Computed values

formula & space group & system & theory & remark & result \\
\hline
Li$_{2}$AlBO$_{4}$ & #82 & - & r²SCAN & - & elastic shear modulus 78 GPa; E-modulus 195 GPa \\
Rb$_{8}$Li$_{8}$Mg$_{7}$CrO$_{16}$ & #1 & - & r²SCAN & the magnetic order is undecided & magnetic moment per atom 0.10 Bohr magnetons per atom \\
YZr$_{2}$N$_{3}$ & #12 & (131)-oriented surface & r²SCAN & - & work function 1.78 eV \\
Sr5CuNb36O96 & P1 & - & HSE & - & calculated E$_{gap}$ 2.60 eV \\
HfNF & P21/c & - & the study of doping limits (r²SCAN, against HSE06's band edges) & - & p-type Fermi-level pinning energy above the valence-band maximum 1.06 eV \\
Sc$_{5}$Al$_{2}$Ge$_{2}$ & #62 & no spin & r²SCAN+rVV10 & - & mass per unit volume 3.83 g/cm^3; crystal binding energy relative to isolated atoms 4.72 eV/atom; total density of states (TDOS) at E$_{F}$ 0.707 per eV per atom \\
L12 ZrPt3 & Pm-3m & (221) surface & r²SCAN & - & surface energy γ 2.15 J/m² \\
Pb$_{3}$Ti$_{2}$O$_{7}$ & #36 & - & HSE & - & calculated smallest direct gap 3.49 eV \\